DFT results

At the r2SCAN level, FrHgF₃ (Pm-3m, cubic) shows a Bader volume averaged over Fr sites of 36.2 Å3, a Bader volume averaged over Hg sites of 17.6 Å3 and a Bader volume averaged over F sites of 14.8 Å3.
At the r2SCAN level, Hf2AuIn (P4/mmm) shows a Bader volume averaged over Hf sites of 16.5 Å3, a Bader volume averaged over Au sites of 23.4 Å3 and a Bader volume averaged over In sites of 24.3 Å3.
According to r2SCAN+U, Cs3Rb2NpF9 (P-3m1) has a Bader volume averaged over Cs sites of 40.3 Å3, a Bader volume averaged over Rb sites of 24.8 Å3, a Bader volume averaged over Np sites of 16.9 Å3 and a Bader volume averaged over F sites of 19.2 Å3.
According to r2SCAN, CaPd₅Ga₂ (Immm, orthorhombic) has a Bader volume averaged over Ca sites of 14.1 Å3, a Bader volume averaged over Pd sites of 19.4 Å3 and a Bader volume averaged over Ga sites of 13.6 Å3.
At the r2SCAN level, CaZr₂Ir₃ (P4/mmm, tetragonal) shows a Bader volume averaged over Ca sites of 13.0 Å3, a Bader volume averaged over Zr sites of 12.1 Å3 and a Bader volume averaged over Ir sites of 25.1 Å3.
According to r2SCAN+rVV10, NiPtS₄ (C2/m, monoclinic) has a Bader volume averaged over Ni sites of 9.4 Å3, a Bader volume averaged over Pt sites of 15.7 Å3 and a Bader volume averaged over S sites of 19.6 Å3.
According to r2SCAN, Ti₃GeCN (P-3m1, trigonal) has a Bader volume averaged over Ti sites of 8.8 Å3, a Bader volume averaged over Ge sites of 21.1 Å3, a Bader volume averaged over C sites of 12.5 Å3 and a Bader volume averaged over N sites of 11.6 Å3.
At the r2SCAN level, TlPuO (P4/nmm, tetragonal) shows a Bader volume averaged over Tl sites of 32.7 Å3, a Bader volume averaged over Pu sites of 20.8 Å3 and a Bader volume averaged over O sites of 12.4 Å3.
According to r2SCAN, ordered ScAs₀.₈P₀.₂ (I4/m, tetragonal) has a Bader volume averaged over Sc sites of 10.9 Å3, a Bader volume averaged over As sites of 29.6 Å3 and a Bader volume averaged over P sites of 28.4 Å3.
At the r2SCAN level, BaMg₂Sn₂O₇ (I4/mmm, tetragonal) shows a Bader volume averaged over Ba sites of 22.1 Å3, a Bader volume averaged over Mg sites of 4.6 Å3, a Bader volume averaged over Sn sites of 9.5 Å3 and a Bader volume averaged over O sites of 13.9 Å3.
At the r2SCAN+rVV10 level, K₂AgNbTe₄ (Fddd, orthorhombic) shows a Bader volume averaged over K sites of 23.9 Å3, a Bader volume averaged over Ag sites of 24.3 Å3, a Bader volume averaged over Nb sites of 17.8 Å3 and a Bader volume averaged over Te sites of 48.8 Å3.
According to r2SCAN+rVV10, C₈H₁₆Cl₂N₂OPtS (P-1, triclinic) has a Bader volume averaged over N sites of 13.9 Å3, a Bader volume averaged over H sites of 6.2 Å3, a Bader volume averaged over Pt sites of 22.2 Å3, a Bader volume averaged over C sites of 8.7 Å3, a Bader volume averaged over O sites of 16.7 Å3 and a Bader volume averaged over S sites of 10.0 Å3.
At the r2SCAN level, ordered Hf₁.₅Zr₁.₅Pt₂ (Pm, monoclinic) shows a Bader volume averaged over Hf sites of 16.5 Å3, a Bader volume averaged over Zr sites of 15.2 Å3 and a Bader volume averaged over Pt sites of 26.2 Å3.
At the r2SCAN level, ErPt₂ Laves phase shows a Bader volume averaged over Er sites of 15.1 Å3 and a Bader volume averaged over Pt sites of 19.9 Å3.
According to r2SCAN, Sc₂Pt₂Ga (C2/c, monoclinic) has a Bader volume averaged over Sc sites of 11.1 Å3, a Bader volume averaged over Pt sites of 24.9 Å3 and a Bader volume averaged over Ga sites of 17.8 Å3.
At the r2SCAN level, Mg₁₇AuAl₁₁ (Cm, monoclinic) shows a Bader volume averaged over Mg sites of 8.1 Å3, a Bader volume averaged over Au sites of 44.0 Å3 and a Bader volume averaged over Al sites of 35.0 Å3.
According to r2SCAN+rVV10, rhombohedral Sb₂Te₃ (R-3m, rhombohedral) has a Bader volume averaged over Sb sites of 25.7 Å3 and a Bader volume averaged over Te sites of 37.6 Å3.
According to r2SCAN, ScPd6Cu (Fm-3m) has a Bader volume averaged over Sc sites of 9.6 Å3, a Bader volume averaged over Pd sites of 16.4 Å3 and a Bader volume averaged over Cu sites of 11.7 Å3.
According to r2SCAN+rVV10, SnSe2 (Ibam) has a Bader volume averaged over Sn sites of 20.4 Å3 and a Bader volume averaged over Se sites of 38.7 Å3.
At the r2SCAN level, NbVIr₂ (P4/mmm, tetragonal) shows a Bader volume averaged over Nb sites of 13.0 Å3, a Bader volume averaged over V sites of 8.7 Å3 and a Bader volume averaged over Ir sites of 18.7 Å3.
According to r2SCAN, YRuGe (Pnma, orthorhombic) has a Bader volume averaged over Y sites of 15.1 Å3, a Bader volume averaged over Ru sites of 21.6 Å3 and a Bader volume averaged over Ge sites of 19.2 Å3.
According to r2SCAN, Na2LaAtO6 (R-3) has a Bader volume averaged over Na sites of 8.9 Å3, a Bader volume averaged over La sites of 19.1 Å3, a Bader volume averaged over At sites of 11.2 Å3 and a Bader volume averaged over O sites of 16.5 Å3.
According to r2SCAN, Nb₆IrGa (Pm-3, cubic) has a Bader volume averaged over Nb sites of 15.9 Å3, a Bader volume averaged over Ir sites of 23.4 Å3 and a Bader volume averaged over Ga sites of 17.9 Å3.
According to r2SCAN, Mn4Rh8Ga3Ge (R-3m) has a Bader volume averaged over Mn sites of 9.9 Å3, a Bader volume averaged over Rh sites of 16.5 Å3, a Bader volume averaged over Ga sites of 11.3 Å3 and a Bader volume averaged over Ge sites of 12.6 Å3.
According to r2SCAN, ScPd₂Ge₃ (I4/mmm, tetragonal) has a Bader volume averaged over Sc sites of 12.5 Å3, a Bader volume averaged over Pd sites of 19.8 Å3 and a Bader volume averaged over Ge sites of 18.1 Å3.
According to r2SCAN, Sr₂ZnGa₄Ge₃ (P-4m2, tetragonal) has a Bader volume averaged over Sr sites of 19.6 Å3, a Bader volume averaged over Zn sites of 19.8 Å3, a Bader volume averaged over Ga sites of 20.2 Å3 and a Bader volume averaged over Ge sites of 24.7 Å3.
At the r2SCAN level, Ni₄GaB (Immm, orthorhombic) shows a Bader volume averaged over Ni sites of 10.8 Å3, a Bader volume averaged over Ga sites of 11.7 Å3 and a Bader volume averaged over B sites of 6.3 Å3.
According to r2SCAN, CrCoPt₂ (P4/mmm, tetragonal) has a Bader volume averaged over Cr sites of 9.7 Å3, a Bader volume averaged over Co sites of 10.6 Å3 and a Bader volume averaged over Pt sites of 17.8 Å3.
At the r2SCAN level, scheelite-type SrCrO₄ shows a Bader volume averaged over Sr sites of 16.6 Å3, a Bader volume averaged over Cr sites of 6.8 Å3 and a Bader volume averaged over O sites of 14.9 Å3.
According to r2SCAN, Pd20Sb7 (R-3) has a Bader volume averaged over Pd sites of 16.4 Å3 and a Bader volume averaged over Sb sites of 17.1 Å3.
At the r2SCAN level, Li₃Tm₃ZrS₈ (R-3m, rhombohedral) shows a Bader volume averaged over Li sites of 3.9 Å3, a Bader volume averaged over Tm sites of 14.1 Å3, a Bader volume averaged over Zr sites of 12.3 Å3 and a Bader volume averaged over S sites of 30.6 Å3.
According to r2SCAN+rVV10, AgAuCl₆ (C2/m, monoclinic) has a Bader volume averaged over Ag sites of 18.4 Å3, a Bader volume averaged over Au sites of 21.7 Å3 and a Bader volume averaged over Cl sites of 27.3 Å3.